Computed values

Compound	Symmetry	Case	Method	Result
HfTaGaC	P63mc	-	r2SCAN	shear modulus 120 GPa; Young's modulus of elasticity 295 GPa
Al$_{7}$In$_{6}$	R$\bar{3}$m	(0001) face	RPBE	RPBE adsorption energy of N -0.71 eV